Computed values

- Sc4ZnGa (P21/m): r²SCAN permittivity at 633 nm (ε1) -1.2, permittivity at 633 nm (ε2) 17
- Sc4Sb3As (Cmmm): r²SCAN interband ε2 (3 eV) 16, interband ε2 (5 eV) 7.6
- Pd3 Se8 (R-3, No. 148): r²SCAN states at the Fermi level per eV per atom of its element (Pd 4d) 0.68, states at the Fermi level per eV per atom of its element (Se 4p) 0.50
- C8H10ClN3O2 (P-1, No. 2): r2SCAN+rVV10 shifted to the HSE06 gap onset of direct absorption at 1 per μm 4.00 eV, calculated onset above band gap 0.05 eV, onset of direct absorption at 10 per μm 4.51 eV, direct absorption at 589 nm 0.00 per μm, efficiency of an ideal solar cell 0.5 μm thick by direct absorption 0.0 %
- Ta2Nb8Rh (C2/m): r²SCAN colour CIELAB (L*) 83, colour CIELAB (a*) 2, colour CIELAB (b*) 5, colour CIELAB (C*) 5
- Eu1 K1 P1 S4 (Pnma, No. 62): r2SCAN+rVV10 magnetic moment 1.0 μB/atom
- Cu1 H1 O6 P2 (C2/c, No. 15): r2SCAN+rVV10 electron mass (along a) 0.54 m_e, electron mass (along b) 1.0 m_e, electron mass (normal to the ab plane) 1.2 m_e
- Ag1 Ca5 O6 (C2/m, No. 12): r²SCAN elastic constant (C11) 187 GPa, elastic constant (C12) 69.3 GPa, elastic constant (C13) 66.6 GPa, elastic constant (C22) 223 GPa, elastic constant (C23) 75.6 GPa, elastic constant (C33) 206 GPa
- Cd1 Ge1 Se4 Sr1 (Ama2, No. 40): r2SCAN+rVV10 band centre from the valence band top (filled shells, Se 4p) -1.95 eV
- In3 Mg8 (C2/m, No. 12): r²SCAN nearest neighbours (Mg–Mg) 3.11 Å, nearest neighbours (Mg–In) 3.13 Å
- FeB-type titanium monosilicide (Pnma, No. 62): r²SCAN electrons per atom (filled shells, Ti 3d) 3.1, band centre from the Fermi level (filled shells, Ti 3d) -2.01 eV, electrons per atom (filled shells, Si 3p) 3.0, band centre from the Fermi level (filled shells, Si 3p) -4.00 eV
- Rh5SnP (P4/mmm): r²SCAN states at Fermi level with spin-orbit coupling 0.73 per eV per atom